First-principles data

- SnSi₄C₅ [No. 156], Cᵢ (q = 0) center, pure-element reservoirs, 30-atom supercell: SCAN (remark: doubtful: it includes the strain energy of another functional's geometry) formation energy 5.07 eV
- InAlSb2 [P-4m2], Ge substituting for Sb, 1 in 16: PBEsol (remark: doubtful: it includes the strain energy of another functional's geometry) substitution energy 0.64 eV
- Sc₂GaAlO₆ [No. 146], Sc_{Ga} (q = 0) center, supercell of 40 atoms: PBE mean outward shift of the defect site's first shell of neighbours 0.063 Å, largest shift of a host atom 0.097 Å
- Sc₂PdCdZn₂ [No. 38]: PET-OMAD-S (machine-learned potential) volume 17.4 Å³ per atom